Calculated properties

When WSe2 (P63/mmc) is measured, the Young's modulus is 258.6 GPa (monolayer). According to GFN1-xTB (tight binding), 2H-WSe2 in P63/mmc has a Hill-averaged shear modulus GH of 40.06 GPa, an E_Hill of 96.71 GPa, an elastic stiffness coefficient c11 of 183.2 GPa, an elastic stiffness coefficient c12 of 24.12 GPa and an elastic stiffness coefficient c13 of 11.93 GPa. At the GGA-PBE level, PbHgSeTe in R3m shows a crystal density of 6.501 g/cc, a ⟨dNN⟩ of 2.842 Å, a lattice constant a of 4.737 Å, a c lattice constant of 24.23 Å and an average of the 4 shortest interatomic distances from the Pb site of 3.036 Å. At the r²SCAN level, Si2CGe in Cm (-1.5% biaxial strain in the (001) plane, other dimensions held) shows a DOS near EF (about ±0.2 eV) of 0.310 states/eV per atom. According to GGA-PBEsol, CrMoC2S2 in P2/m has a DOS near EF (about ±0.2 eV) of 0.495 states/eV per atom. At the GGA-PBE level, Zr2LaNaO6 in P4/mmm (pressure: 12 GPa) shows an elastic stiffness coefficient c33 of 397.7 GPa and an elastic stiffness coefficient c44 of 44.53 GPa. At the GGA-PBEsol level, MoTiC2 in P4/mmm shows a θD from the mean sound velocity of 860.2 K. At the TPSS level, Ba2LiOsO6 in Fm-3m (+1.5% biaxial strain in the (111) plane) shows a magnetization M of 0.1 μB/atom. According to vdW-DF, ReMoTe4 in P-6m2 has a DOS near EF (about ±0.2 eV) of 0.633 states/eV per atom.